We ran G0W0@ωB97X-D3(BJ)//ωB97X-D3(BJ) on gaseous Ru(C4H6) (name: (butadiene)ruthenium) (remark: not checked against measurements) and found that its binding energy of occupied level 1 (counted from the highest, with levels of like energy grouped) is 6.4 eV, its binding energy of occupied level 2 (counted from the highest, with levels of like energy grouped) is 7.3 eV, its binding energy of occupied level 3 (counted from the highest, with levels of like energy grouped) is 8.6 eV, its binding energy of occupied level 4 (counted from the highest, with levels of like energy grouped) is 9.5 eV, its binding energy of occupied level 5 (counted from the highest, with levels of like energy grouped) is 10.9 eV and its binding energy of occupied level 6 (counted from the highest, with levels of like energy grouped) is 12.7 eV.